Simulation summary

Ta2WMoSe8 [P3m1], Nb substituting for Ta (site 2 of 2), 1 in 6; rVV10; substitution energy -0.2 eV
tetragonal Mg₃Ge₂ [P4₃2₁2]; r2SCAN meta-GGA; E_f -0.1 eV atom⁻¹
tetragonal SrFeB [P4/nmm], (100) facet, 3.7 Å slab; GGA-PBEsol; surface energy γ 1.4 J m⁻²
Ti3CuAl2 [P2/m], (001) surface, 13.7 Å film; rev-vdW-DF2; vacuum work function 4.3 eV